First-principles data

Q: What does harmonic transition-state theory on r²SCAN+rVV10//rev-vdW-DF2 give for the reaction Co(CH3C(CH2)CH3)Cl* → CoCl* + CH3C(CH2)CH3* on Al/Co-terminated CoAl(110) (remark: the same calculation in rev-vdW-DF2 missed its lab check on barriers; the energy of spin polarization is rev-vdW-DF2's; the saddle has no imaginary mode on a rigid slab; the program warned about an electronic state; may be too high, as its change with spin is borrowed; the slab's lower magnetic state isn't used)?
A: The log10(k_f/s⁻¹) at 200 °C is 3.6, the log10(k_f/s⁻¹) at 300 °C is 5.1 and the log10(k_f/s⁻¹) at 400 °C is 6.1.

Task: estimate the harmonic transition-state theory on RPBE//rev-vdW-DF2 result for the reaction Ni(iPr-dad)* → Ni(CH3CH(CH3)NCHCNCH(CH3)CH3)* + H* on Si-terminated NiSi2(111) (iPr-dad: 1,4-diisopropyl-1,4-diazabutadiene).
Answer: log10(k_f/s⁻¹) at 200 °C 7.8, log10(k_f/s⁻¹) at 300 °C 8.9, log10(k_f/s⁻¹) at 400 °C 9.6 and log10 of the reverse rate constant in s⁻¹ at 300 °C, per site at unit coverages 7.7